formula & space group & case & functional & remark & result & experiment \\
\hline
SnMgO2 & - & nanosheet, under an in-plane biaxial strain of +2% & GGA-PBEsol & - & CBM depth below vacuum 2.86 eV & - \\
MnFe2CoB2 & No. 8 & biaxially strained by +1.6% in the (001) plane & r²SCAN & - & density of electronic states g(E) within roughly 0.2 eV on either side of the Fermi level 0.478 states/eV per atom; spin polarization around the Fermi energy -52.28 %; maximum local spin moment 2.833 Bohr magnetons & - \\
M'-type YTaO4 & - & biaxially strained by +0.8% in the (001) plane & GGA-PBE & - & strain-induced change in total energy 0.935 meV atom⁻¹; ⟨σ_∥⟩ (tension positive) 1.739 GPa & - \\
InGa3Al2N6 & No. 8 & -1% axial strain in the [010] direction & HSE06@PBE & - & computed direct band gap 2.965 eV & - \\
monoclinic HfO2 & P21/c & at 9 GPa & GGA-PBEsol & - & softest optical mode frequency at q = 0 (negative if unstable) 139.7 cm-1; mean clamped-ion dielectric constant 4.978; n_avg (long-wavelength limit, mean over directions) 2.231 & HfO2 (monoclinic, P21/c): refractive index 1.88 (film, at 630 nm, sputtered 120 min, 410 nm thick, spectrophotometry); HfO2 (phase not stated) at ambient pressure: electronic permittivity 4 (from refractive index squared) \\
In2GaAl3N6 & No. 157 & - & GGA-PBE & - & electron effective mass 0.17 m0 & - \\
PbCdSe2 & P3m1 & - & PET-OMat-S (machine-learned potential) & without LO-TO splitting & highest Γ-point phonon frequency 164 cm-1 & - \\
HfV3N4 & P4/mmm & - & SevenNet-l3i5 (machine-learned potential) & - & softest optical mode frequency at q = 0 (negative if unstable) -201.8 cm-1 & - \\